First-principles data

crystal  space group  system  theory  remark  result  measured
niobium (Nb)  -  (001) in-plane biaxial strain of +1%  HSE06  -  N(E) within ~0.2 eV of E_F 1.259 states/eV per atom; mean Fermi velocity ⟨v_F⟩ 6.644 10⁵ m/s  -
Ta3OsRu2Fe3Zn3  Imm2  -  PBEsol+DMFT  -  largest long-lived d-shell local moment in the paramagnetic state 0.674 μ_B; max. instantaneous d moment 1.830 μ_B; m*/m_band 1.500  -
AgInNi₂  P6₃/mmc, #194  at the lattice parameters of MgNi₂In  PBEsol  doubtful: the average over energy may be far from the value at the Fermi level itself, and can even change the other way  N(E) within ~0.2 eV of E_F 0.656 states/eV per atom  -
AgAuSn₂  P4/mmm, #123  at the lattice parameters of AgInSn₂  HSE06  -  computed electronic band gap 0.00 eV  -
HfNbTi2N2  Pm  -  PET-MAD-S 1.6 (machine-learned potential)  -  formation enthalpy -1.35 eV/atom  -
AgGaHg₂S₂Se₂  Fmm2, #42  -  PET-OMAD-S (machine-learned potential)  -  formation enthalpy -0.32 eV/atom  -
β-gallium oxide  C2/m, #12  (001) in-plane biaxial strain of +2%, no out-of-plane cell relaxation  HSE06  -  computed minimum vertical band gap 3.828 eV  unstrained Ga2O3 (β, monoclinic, C2/m): smallest direct gap 4.76 eV
LaPt₃  Pm-3m, #221  -  WC+SOC  doubtful  mean Fermi velocity ⟨v_F⟩ 3.827 10⁵ m/s  -